Simulation summary

Q: What does ωB97M-V//ωB97X-D3(BJ) give for gaseous WOI2⁻ (doublet, anion of: diiodooxotungsten)?
A: The electronic energy of the quartet relative to the doublet is 0.32 eV.

Q: What does harmonic transition-state theory on r2SCAN+rVV10//rev-vdW-DF2 give for hfac ligand decomposition on Ru(0001) (hfac* → CF₃C(O)CC(CF₃)O* + H*) (hfac: hexafluoroacetylacetonate) (remark: the same calculation in rev-vdW-DF2 missed its lab check on barriers)?
A: The log10 of the forward rate coefficient in s⁻¹ at 200 °C is 5.0, the log10 of the forward rate coefficient in s⁻¹ at 300 °C is 6.6, the log10 of the forward rate coefficient in s⁻¹ at 400 °C is 7.7 and the log10 of the reverse rate constant in s⁻¹ at 300 °C, per site at unit coverages is 5.4.